Simulation summary

Ni2Sc3B2N3 (I4/mmm); DFT-r2SCAN; EFG Vzz (Ni) 2.35 ×10²¹ V/m²; asymmetry parameter η of the Ni EFG tensor 0.00; magnitude of CQ(Ni) 9.19 MHz; max. NQR freq. (Ni) 4.60 MHz; EFG Vzz (B) -1.55 ×10²¹ V/m²; asymmetry parameter η of the B EFG tensor 0.00